Task: estimate the r²SCAN+rVV10 result for Sn₄H₈N₂S₂ (C2/c, no. 15) (-1% biaxial strain parallel to (001)).
Answer: V/N 16.1 Å³ per atom

Task: estimate the r2SCAN meta-GGA result for TiSn₂O₆ (P3̄1m, no. 162) (P3̄1m ordering, 33% unlike pairs).
Answer: calculated band gap Eg 2.58 eV

Q: What does PET-OMat-S+D3(BJ) (machine-learned potential) give for InScCl6 (C2) (remark: without LO-TO splitting)?
A: The top zone-centre optical mode is 313 cm-1.

Q: What does DFT (PBEsol) give for Au₂SnSb (P4/mmm, no. 123) (under uniaxial strain of +1.6% in the [110] direction)?
A: The calculated band gap Eg is 0.00 eV.

Q: What does DFT (PBEsol) give for Pb3Nb2SnO9 (P-3m1)?
A: The electronic DOS in a window of about ±0.4 eV centered on the Fermi energy is 0.351 states/eV per atom.

Task: estimate the r2SCAN meta-GGA result for Nb₃CoNi₂Si₃ (P3m1, no. 156) (using the V₃CoNi₂Si₃ cell parameters).
Answer: electronic DOS in a window of about ±0.2 eV centered on the Fermi energy 0.383 states/eV per atom

Task: estimate the r²SCAN+SOC result for Cu4AlInS6 (Cm).
Answer: electronic DOS in a window of about ±0.4 eV centered on the Fermi energy 0.522 states/eV per atom

Task: estimate the DFT-LDA result for GeSi₈C (R3m, no. 160) (using the SnSi₈C cell parameters).
Answer: electronic DOS in a window of about ±0.2 eV centered on the Fermi energy 0.056 states/eV per atom

Q: What does sX-LDA give for Sn₆SSe₄Te (P3m1, no. 156)?
A: The calculated band gap Eg is 0.26 eV.

Task: estimate the PET-OMat-S (machine-learned potential) result for RhPtAgAl (F4̄3m, no. 216).
Answer: E_form -0.25 eV per atom

Q: What does HSE06+D3(BJ) give for C₂₈H₂₂O₂S₄ (P2₁/c, no. 14) (at 3 GPa)?
A: The calculated band gap Eg is 1.55 eV.

Task: estimate the GAM result for PtNb2S6 (C2/m).
Answer: electronic DOS in a window of about ±0.2 eV centered on the Fermi energy 0.146 states/eV per atom